Computed values

| Compound | Symmetry | Theory | Remark | Atomic volume [A^3/atom] |
|---|---|---|---|---|
| TiCuAu8 | C2/m | DFT (PBEsol) | - | 16.3 |
| Ti3GaC | P4/mbm, #127 | r2SCAN meta-GGA | - | 14.2 |
| GaAl4P2Sb3 | Cm | HSE06 hybrid DFT | - | 25.3 |
| Ta2MoPd | P4/mmm, #123 | r2SCAN+SOC | - | 16.6 |
| Ti5Nb | Amm2, #38 | DFT (PBEsol) | - | 16.8 |
| SrHOBr | P63mc, #186 | SevenNet-0 (machine-learned potential) | - | 21.0 |
| ordered SnTe0.75S0.25 | Cmc21, #36 | r2SCAN+rVV10 | - | 30.7 |
| SrRh2Ga2 | Fddd, #70 | GAM | doubtful: it relaxed to a cell whose proportions differ from the given one's by over 8% | 21.2 |